Simulation summary

Formula, Case, Theory, Remark, Result
"La-Mo co-doped m-Hf0.5Zr0.5O2 (P21/c), 12.5 cat% La and 6.25 cat% Mo", "stress-free, one quasi-random Hf13Zr13La4Mo2O64 cell", DFT-HSE06, not checked against measurements; the monoclinic phase is strongly distorted, one third of the trace of the optical dielectric tensor 4.44
the gas-phase dissociation YH(OEt)2 → Y(OEt)2 + H, -, CCSD(T)//ωB97X-D3(BJ), not checked against measurements, bond dissociation energy at 0 K 2.92 eV
SiO2 α-quartz (0001) surface with 9.7 geminal SiOH per square nanometre after addition of 2.8 HF per square nanometre, "one impact of a neutral 25 eV Ar atom, incident along the normal, on a line that passes 1.49 Å from H 2.4 Å above the top and 1.65 Å from O 1.6 Å above the top, slab at 0 K, depths below the host's highest atom, negative above it", r2SCAN molecular dynamics, "one trajectory, not a mean", projectile depth position (t = 38.4 fs) -1.25 angstrom; projectile depth position (t = 39.9 fs) -1.16 angstrom; projectile depth position (t = 81.2 fs) -0.40 angstrom; projectile depth position (t = 158.7 fs) -0.62 angstrom; projectile depth position (t = 250.9 fs) -1.77 angstrom; projectile depth position (t = 304.8 fs) -2.63 angstrom
TiCpCl3 adsorbed on Al-terminated γ-TiAl(110) precovered with 3.7 CH3CH(CH2)CH3 per nm², 1.37 nm² cell, optB88-vdW//rev-vdW-DF2, the same calculation in rev-vdW-DF2 missed its lab check on clean surfaces; the surface itself rearranges; may include a further rebuilding of the surface; it binds differently on the clean surface, coverage-induced change in adsorption energy from the clean surface (positive if weaker) 0.34 eV
antipolar Pbca Hf0.5Zr0.5O2 co-doped with 6.25% Sc on the cation sublattice and 3.12% Cl on the anion sublattice, "stress-free, one quasi-random Hf15Zr15Sc2O62Cl2 cell", r2SCAN+rVV10, not checked against measurements, shortest axis of the pseudocubic unit cell 5.036 angstrom; middle pseudocubic lattice parameter 5.092 angstrom; pseudocubic long-axis length 5.267 angstrom
alpha-alumina, "Y–Si defect pair (YAl–SiAl), charge 0, spin 1/2, about C3 symmetry", PBEsol on HSE06 geometries, this charge is never the stable one, sum of Al atomic spin populations 0.03 electrons; sum of O atomic spin populations 0.46 electrons; sum of Si atomic spin populations 0.44 electrons; sum of Y atomic spin populations 0.06 electrons
Al(CH3CH(CH2)CH3)3 adsorbed on Al/Sc-terminated Al3Sc(111) precovered with 6.9 Br per nm², 2.03 nm² cell, rev-vdW-DF2, -, r(Al–C) within the adsorbate 1.99 angstrom; longest C–C bond in the adsorbed species 1.54 angstrom
gaseous H2S, name: hydrogen sulfide, binary-encounter-Bethe (BEB) theory on G0W0 levels//ωB97X-D3(BJ), this method missed its lab check, peak value of the total electron ionisation cross-section Q_ion 4.68 Å²